Calculated properties

B₄HfTi (No. 71)
functional: MACE-MPA-0 (machine-learned potential)
formation energy from the elements: -1.01 eV/atom

In4P3As (P3m1)
functional: PBEsol
formation energy from the elements: -0.19 eV/atom

Au₃Sn (No. 59)
functional: r2SCAN
formation energy from the elements: -0.01 eV/atom

Ge4Sn (C2/m)
functional: PET-OMAD-S (machine-learned potential)
formation energy from the elements: 0.03 eV/atom

Sn3Ge3S2Se2Te2 (Cm)
functional: rev-vdW-DF2
formation energy from the elements: -0.34 eV/atom

CIrV₂ (No. 160)
functional: MS2
remark: doubtful: it includes the strain energy of another functional's geometry
formation energy from the elements: -0.53 eV/atom

BaPbSnO4 (Cmcm)
functional: HSE06
formation energy from the elements: -1.79 eV/atom

Ba₃N₂OZn (No. 123)
functional: revTPSS
formation energy from the elements: -1.06 eV/atom

CuSc₂Sn (No. 123)
functional: SevenNet-0 (machine-learned potential)
remark: doubtful: it relaxed to a cell whose proportions differ from the given one's by over 8%
formation energy from the elements: -0.47 eV/atom

Hf₃S₃Se₂Te (No. 8)
functional: r²SCAN+SOC
remark: doubtful: it includes the strain energy of another functional's geometry
formation energy from the elements: -1.58 eV/atom

CaGeTe₂ (No. 123)
functional: r2SCAN
formation energy from the elements: -0.91 eV/atom

BrCa₂Sb (No. 166)
functional: mBEEF
formation energy from the elements: -1.54 eV/atom